DFT results

We ran PET-OMat-S (machine-learned potential) on Cd5 Se1 Te4 [C2/m] and found that its enthalpy of formation is -0.32 eV per atom.

We ran PBE on Bi1 In1 [P6_3/mmc] and found that its average Fermi velocity is 7.762 10⁵ m/s and its total energy with respect to the P4/nmm structure is 87.68 meV atom⁻¹.